formula	symmetry	system	functional	remark	result	experiment
Li3TaS4	I-42m	-	r²SCAN+rVV10	-	total magnetic moment per atom 0.00 μ_B/atom	-
Ba4Ta2O9	P-6	-	r2SCAN	-	calculated density 6.54 g/cm³; ΔE vs. competing phases 25 meV atom⁻¹; cohesive energy 6.49 eV per atom	-
Nb3Ru2CuSn3(22-1) surface	Cc	-	r2SCAN	may be polar	E_surf 1.94 J m-2	-
CsBa2Au5Sn	P3m1	-	PBE	-	total magnetic moment per atom 0.06 μ_B/atom	-
W2O2Se5	C2/c	-	r²SCAN+rVV10	-	volume 22.3 Å^3/atom	-
OV⁰ in 3C-SiC at (−1, −1, 0)% strain, 1.13% ¹³C and 0.5% ²⁹Si	-	-	r²SCAN hyperfine tensors in a cluster-correlation expansion	-	Ramsey dephasing time 3.24 µs; T_2^Hahn 2.74 ms	-
AuIn(010) surface	Cmcm	-	r²SCAN+rVV10	-	E_surf 0.92 J m-2	-
LaCuS2	R-3m	-	r²SCAN+rVV10	-	heat of formation -1.50 eV per atom	-
As in Si(001) at +4% strain under Cl at Δμ = −0.46 eV	-	-	LDA	-	surface energy (E_surf) 0.789 J m-2; potential for clearing -1.03 eV; mean value of the surface stress 0.321 N/m; chemical-potential margin to the nearest phase boundary 0.38 eV	-
CoSi2 in the type-B orientation on silicon with a substrate doping of 3 × 10²⁰ cm⁻³	-	-	r²SCAN	-	depth of the Fermi level in the slab's own bands 0.00 eV; log10 of the n-type specific contact resistivity -8.76 Ω cm²; log10 specific contact resistivity, p-type -8.94 Ω cm²	-
TlBi(AsO4)2	C2	-	HSE06	-	theoretical bandgap energy 3.16 eV	-
K4Na6Ba2O7	P-3m1	-	the learned potential PET-MAD, at its own relaxed structure and not DFT's	-	volume after relaxation with a machine-learning potential only 17.95 Å^3/atom; formation energy after relaxation with a machine-learned potential only -1.583 eV per atom; energy above hull after MLIP-only relaxation 24 meV atom⁻¹	-
scotlandite (PbSO3)	-	(110) face	r²SCAN+rVV10	-	ionization energy 6.12 eV	-
CdI2-type TiTe2	-	-	r²SCAN+D4	-	ionisation energy of a free-standing layer 4.93 eV; vacuum level difference across the freestanding monolayer 0.00 eV; theoretical bandgap difference ΔE_g (isolated layer minus bulk crystal) 0.00 eV; total magnetic moment per area of an isolated single layer 0 μB per nm²	-
YHS	P-6m2	-	r²SCAN+D4	-	total magnetic moment per atom 0.00 μ_B/atom	-
NbOCl2F	Cmc2_1	-	r²SCAN+rVV10	-	calculated density 3.09 g/cm³; ΔE vs. competing phases -3 meV atom⁻¹; cohesive energy 5.04 eV per atom	-
AcCuSi(112) surface	I4_1md	-	RPBE	on the Cu side of (112), nearest to Cu and Si	dissociative adsorption barrier of gas-phase N2 (RPBE) 0.99 eV	-
CaIn2S4	P-3m1	(0001) surface	r²SCAN+rVV10	-	ionization energy 5.92 eV	-
Pb7Ge2Te10	R-3m	-	r2SCAN	-	calculated density 7.55 g/cm³; cohesive energy 2.95 eV per atom; D(E_F) 0.622 per eV per atom	-
Na2BeO2	P21/c	-	r2SCAN	-	total magnetic moment per atom 0.00 μ_B/atom	-
NiAs-type BaO	-	-	r2SCAN	-	heat of formation -2.64 eV per atom	BaO (Fm-3m): formation enthalpy -553.5 kJ/mol
PrNiH3	Cmcm	compare: mixture	PBEsol	4f levels left out	GGA-PBEsol bandgap E_g 0.00 eV	-
beta-SrBr2	Fm-3m	-	r²SCAN+rVV10	-	calculated density 4.14 g/cm³; ΔE vs. competing phases 19 meV atom⁻¹; cohesive energy 4.04 eV per atom	SrBr2 (P4/n): density 4.21 g/cm³, cohesive energy 3.83 eV per atom (heats of formation)
WAlB(010) surface	Cmcm	-	r2SCAN	-	E_surf 2.13 J m-2	-